Calculated properties

| formula | system | theory | net atomic charge of Cu in the first product by Hirshfeld partitioning [e] | N-H bond length in the second product (bond formed by the reaction) [angstrom] | Mayer bond order of the new N-H bond in the second product | partial atomic charge of nitrogen in the second product (Hirshfeld method) [e] |
|---|---|---|---|---|---|---|
| the gas-phase abstraction Cu(acac)2 + NH2 → Cu(CH3C(O)CHC(CH2)O)(acac) + NH3 | acac: acetylacetonate | ωB97X-D3(BJ) | 0.65 | 1.01 | 1.00 | -0.33 |